DFT results

## ZrP<sub>2</sub>O<sub>7</sub> (zirconium(IV) pyrophosphate) (space group Pnnm), Si<sub>P</sub> defect, substituted fraction x = 1/8
DFT-HSE06 results
substitution energy E<sub>sub</sub>: 1.52 eV